DFT results

Si0.5Ge0.5(100), with OH on each dimer's Si and H on its Ge, on alternate sides of the row versus amorphous SiO2 with 4.1 OH per nm², initial uptake of tricarbonyl(trimethylenemethane)ruthenium with no inhibitor, precursor pressure at the surface 10 Pa by transition-state theory on r2SCAN+rVV10 (no better than guessing on published processes) (remark: this method missed its lab check on sticking probabilities; first steps on ideal surfaces, not a film's selectivity; one patch of a glass that a learned potential made; the reference surface relaxed to a lower form; the slab has a lower form; this approach missed its lab check on selectivity; uptake on hydroxylated SiGe is rough) => log₁₀ of the hydroxylated SiGe-to-SiO2 uptake rate ratio at 150 °C -3.6